DFT results

Compound & Method & Remark & Exchange diffusion barrier with a surface atom [eV] \\
\hline
a single Zn adatom on two layers of pseudomorphic Zn on Cu(100) & RPBE & not checked against measurements; a lower route may have been missed; a lower site may have been missed; the adatom is metastable, as it's lower once it enters or rearranges the surface; it may sink or react before it hops; the adatom is partly embedded, or the surface buckles under it; the added element's arrangement is assumed & 0.024 \\